DFT results

Crystal, Case, Theory, Remark, Binding energy to the surface (negative if bound) [eV]
RuCp2 adsorbed on α-cristobalite SiO2(101) with 4.9 single silanols per nm², "non-dissociative adsorption, θ = 0.61 nm⁻²", ωB97M-V//r²SCAN+rVV10, the same calculation in r2SCAN+rVV10 missed its lab check, -0.85